Computed values

compound	symmetry	case	theory	remark	result
alpha-quartz SiO2	P3221, trigonal	Mg substitutional on Si next to a N substitutional on O, charge -1, spin 1, about C1 symmetry, nucleus: O with 2 Si at 1.60 to 1.61 Å, 2.7 Å from the atom with the most spin	r²SCAN on HSE06 geometries	in a test radical the isotropic part was over 25% off the all-electron value	¹⁷O isotropic hyperfine coupling constant -6.35 MHz; ¹⁷O anisotropic hfi parameter (A∥ − a)/2 -2.06 MHz
θ-Al2O3	C2/m	vacancy of Al, charge 0, spin 3/2, on the Al site with 4 O at a mean 1.77 Å, about C2 symmetry, nucleus: O with 3 Al at 1.80 to 1.93 Å, 3.06 Å from the atom with the most spin, mean of 2 alike	DD-PBE0 on HSE06 geometries	the ground state is unsure	¹⁷O isotropic hyperfine coupling constant -19.2 MHz; ¹⁷O anisotropic hfi parameter (A∥ − a)/2 -27.3 MHz; e²qQ/h for ¹⁷O -7.06 MHz; integrated spin magnetization in the atom's Voronoi volume 0.495 electrons
monoclinic HfO2	P21/c, monoclinic	Mo substitutional on Hf, charge -2, spin 1, about C1 symmetry, nucleus: O with 3 Hf at 2.08 to 2.23 Å and 1 Mo at 2.29 Å, 2.29 Å from the atom with the most spin	HSE06	this charge is never the stable one	¹⁷O isotropic hyperfine coupling constant -5.54 MHz; ¹⁷O anisotropic hfi parameter (A∥ − a)/2 -2.13 MHz; e²qQ/h for ¹⁷O -1.47 MHz; EFG asymmetry (Vxx − Vyy)/Vzz 0.70; integrated spin magnetization in the atom's Voronoi volume 0.023 electrons; Ns↑ − Ns↓ in the atom's PAW sphere 0.001 electrons